Computed values

Ga₃Al₄P₇ (R3m, No. 160), ordered R3m structure with 14% unlike-atom pairs by GFN1-xTB (tight binding) -> energy relative to the R3m order with 43% unlike pairs 20.36 meV/atom
In₂Ga₂AlAs₅ (R3m, No. 160), ordered R3m structure with 29% unlike-atom pairs by GGA-PBEsol -> energy relative to the R3m order with 43% unlike pairs -1.537 meV/atom